r2SCAN gives Sr4Rh3O10 in I4/mmm a magnetization M of 0.20 μ_B/atom.
r²SCAN+U predicts that Ba2CuZnFe2F14 in C2/c has a magnetization M of 0.45 μ_B/atom.
r2SCAN predicts that W2CoIr5 in Amm2 has a magnetization M of 0.00 μ_B/atom.
r2SCAN predicts that TiPdIn in Cmcm has a magnetization M of 0.00 μ_B/atom.
r²SCAN+rVV10 predicts that Cs3CeU2Te6 in C2/m has a magnetization M of 0.58 μ_B/atom.
r2SCAN predicts that Fe2CoPdN in P4/mmm has a magnetization M of 1.56 μ_B/atom.
r2SCAN predicts that ZrTa2Fe3 in P4/mmm has a magnetization M of 0.21 μ_B/atom.
r2SCAN gives Mn4Ni4GeSi3 in Pm a magnetization M of 1.03 μ_B/atom.
r²SCAN+U gives KNaFeO3 in C2/c a magnetization M of 0.00 μ_B/atom.
r2SCAN predicts that Sc8Zr2In in C2/m has a magnetization M of 0.20 μ_B/atom.
r2SCAN gives CsSrCuF6 in Imma a magnetization M of 0.00 μ_B/atom.
r2SCAN gives W5Mn in Cmmm a magnetization M of 0.35 μ_B/atom.